1. amorphous SiO2 with 4.1 OH per nm², C atom (in a molecule with no bond to the surface; bonded to O and Ru; C-O 1.14 Å, C-Ru 1.93 Å; one of 2 alike) of intact adsorbed tricarbonyl(1,3-cyclohexadiene)ruthenium, coverage 0.69 per nm²: r2SCAN ΔSCF on r2SCAN+rVV10 geometries (remark: its lab check passed, but had no case like this; one small patch, and a learned potential made the glass; the surface is metastable, as it has a lower form) binding energy E$_{b}$ of the carbon 1s level with respect to the vacuum level of the surface without adsorbates (calibrated to one measured line) 292.76 eV
2. 0.25 ML O(hcp)/Ru(0001)-(2×2), C atom (bonded to 3 H and C; 4.5 Å above the adsorbate-free surface's top heavy atom) of intact adsorbed acetylacetone (enol), adsorbate coverage of 0.99 per nm²: RPBE ΔSCF on r2SCAN+rVV10 geometries (remark: its lab check passed, but had no case like this; the hole is probably overscreened in this small cell; a charge-transfer final state, so the main line may lie higher) C 1s binding energy (referenced to the Fermi level, calibrated to one measured line) 285.96 eV
3. bare Mo(110), C atom (bonded to H and 2 C, and to Mo of the surface; C-C 1.43 to 1.45 Å, C-surface Mo 2.58 Å; one of 2 alike) of intact adsorbed benzotriazole, coverage 0.89 per nm²: RPBE ΔSCF on r2SCAN+rVV10 geometries (remark: its lab check passed, but had no case like this) C 1s binding energy (referenced to the Fermi level, calibrated to one measured line) 284.63 eV
4. aminated m-HfO$_{2}$(001) with 3.8 bridging NH$_{2}$/nm² and 3.8 bridging OH/nm², C atom (bonded to 3 H and C) of intact adsorbed acetic acid, adsorbate coverage of 0.95 per nm²: PBEsol ΔSCF on r2SCAN+rVV10 geometries (remark: its lab check passed, but had no case like this; the surface is metastable, as it has a lower form; at best metastable, as a reacted form is lower; a bond of the surface opens) binding energy E$_{b}$ of the carbon 1s level with respect to the vacuum level of the surface without adsorbates (calibrated to one measured line) 289.67 eV